Simulation summary

1. Mo3Nb6Ti (space group P21/m, monoclinic), (10-2) surface plane: the study of adsorption in HSE06 (starting from r2SCAN's structures) HSE06-calculated hydrogen adsorption energy ΔE_H -1.092 eV
2. GaZnSm (space group P63/mmc, hexagonal): DFT-r2SCAN (remark: 4f moments left out) net magnetic moment μ 0.00 μB/atom
3. In2MgO4 (space group Imma, orthorhombic): DFT-HSE06 calculated E_g^dir 3.01 eV, calculated density 6.04 g/cm^3, E_compound − E_competing phases 23 meV atom⁻¹
4. Pb2SrCl6 (space group Pnnm, orthorhombic): derived from HSE06, and from the study of self-trapping (r2SCAN, with the carrier's self-interaction removed), with any spin-orbit correction calculated E_g (incl. any SOC shift) − small electron polaron level depth 1.03 eV
5. Rh6Zr2H (space group Fm-3m, cubic): DFT-r2SCAN atomic volume 13.7 Å³/atom
6. AuCu15P16N32 (space group I-4, tetragonal): DFT-r2SCAN E_f -0.23 eV per atom
7. Cs15SrTa8I48 (space group C2): r2SCAN+rVV10 B_0 14 GPa
8. ZrZn16Ge8Si7N32 (space group P1, triclinic): r2SCANh calculated band gap with SOC 3.91 eV, calculated density 5.61 g/cm^3, E_compound − E_competing phases 23 meV atom⁻¹
9. VCu3Te3Se (space group R3m, rhombohedral): r2SCAN+rVV10 net magnetic moment μ 0.00 μB/atom
10. VS3 (space group P21/m), (10-2) surface: r2SCAN+rVV10 specific surface energy 0.33 J/m^2
11. monoclinic Ga2S3, (10-1) surface plane: r2SCAN+rVV10 specific surface energy 0.64 J/m^2
12. ScGe3 (space group Cmcm, orthorhombic): DFT (LDA) atomic volume 17.4 Å³/atom
13. ordered CdTe0.25Se0.75 (space group I-42m, tetragonal): DFT-HSE06 calculated E_g^dir 1.42 eV, calculated band gap with SOC 1.24 eV
14. AlCu2Ni2La (space group Cmmm, orthorhombic), (110) surface plane: RPBE RPBE-calculated hydrogen adsorption energy ΔE_H* -0.70 eV, RPBE-calculated sulfur adsorption energy ΔE_S* -2.54 eV, ΔE_H* − ΔE_S* (RPBE) 1.85 eV
15. CuPdSr (space group Pnma, orthorhombic): DFT-r2SCAN E_f -0.34 eV per atom
16. InY2 (space group P63/mmc, hexagonal), (001) surface plane: DFT-r2SCAN vacuum work function 2.80 eV